ωB97M-V//PBE0-D3(BJ) run on gas-phase reaction ZrCl4 → ZrCl3 + Cl (remark: not checked against measurements) finished: bond dissociation enthalpy at 298 K = 473.1 kJ/mol, Gibbs energy of reaction at 298 K and 1 bar = 430 kJ/mol, Gibbs energy of reaction at 500 K and 1 bar = 401 kJ/mol, Gibbs energy of reaction at 700 K and 1 bar = 372 kJ/mol
r2SCAN-D4//PBE0-D3(BJ) run on gas-phase reaction TiF4(NMe3) → TiF4 + NMe3 (remark: not checked against measurements) finished: bond dissociation enthalpy at 298 K = 91.7 kJ/mol